The reaction Hf(acac)* + 3 F* → Hf vacancy + HfF3(acac)(g) at a top Hf atom (originally bonded to already come out onto the surface, 6.3 Å from its site, and has 6 F) on fluorinated monoclinic HfO2(-111) surface at a F coverage of 18.3 nm⁻² (surface: rebuilt, cell area: 1.31 nm²) was studied in HSE06-D3(BJ)//r²SCAN+rVV10 (remark: not checked against measurements; the surface has many rebuilt forms, and lower ones may exist; the surface is metastable, as it has a lower form), where its E_des(etch product) equals 3.42 eV.
The reaction Zn(NH2)2* → Zn vacancy + Zn(NH2)2(g) at a top Zn atom (originally bonded to 4 F and 1 O) on fluorinated wurtzite ZnO(10-10), with 11.9 F per nm² (1.34 nm² cell) was studied in HSE06-D3(BJ)//r²SCAN+rVV10 (remark: not checked against measurements; the surface is metastable, as it has a lower form), where its E_des(etch product) equals 3.42 eV.